HSE06 on r2SCAN geometries run on low-density non-crystalline InGaZnO₄ (mass density 5.53 g/cm³), Ga atom (bonded to 5 O; 2.65 Å from the defect) at interstitial H (charge -1; as a hydroxyl; nearest metals In at 2.5 Å, Ga at 2.6 Å, In at 2.8 Å, In at 2.8 Å and Zn at 2.9 Å) (remark: such values missed their lab check; a learned potential made the glass; it may ionize in a larger cell; metals trap two of the electrons, and in HSE06 such forms are almost never as stable as charge +1; the sign means little, as η is near 1) finished: gallium-71 quadrupolar coupling C_Q = 13.2 MHz